Simulation summary

## O_i near the SiO$_{2}$/4H-SiC(11$\bar{2}$0) interface, 3.5 Å deep in a-SiO$_{2}$ from interface 1, 1 O + 1 Si bonded in charge state +1, 2 Si bonded in charge state -2
HSE06 results
remark: one site in one model
total spin magnetic moment (q = 0): 0.00 μ_B
minimum bond length at the O atom (O–O bond), charge state 0: 1.436 Å
IAO charge on the oxygen atom (q = 0): -0.49 e

## substitutional B on the Si sublattice with added H, close to the interface of SiO$_{2}$ on Si(001) (model 2), 0.6 Å from interface 1 on the amorphous SiO$_{2}$ side
HSE06 results
remark: one site in one model
total spin magnetic moment (q = 0): 0.00 μ_B